First-principles data

- cubic palladium (Pd) [Fm-3m], P bound to a monovacancy, P next to 8 Pd: r2SCAN meta-GGA (remark: run without spin, though r2SCAN would give the crystal moments) lowest of the three local vibrational mode energies of P (host atoms fixed) 18 meV, intermediate ħω of the three localized P modes in a rigid host lattice 21 meV, ħω_max of the three P modes (fixed host) 25 meV
- orthorhombic dinickel silicide (Ni2Si) [Pnma], P_i defect, most stable site, P takes a site of Si and pushes that atom out, P next to 9 Ni, host Ni/Si displaced off the lattice sites: r2SCAN meta-GGA lowest of the three local vibrational mode energies of P (host atoms fixed) 37 meV, intermediate ħω of the three localized P modes in a rigid host lattice 49 meV, ħω_max of the three P modes (fixed host) 58 meV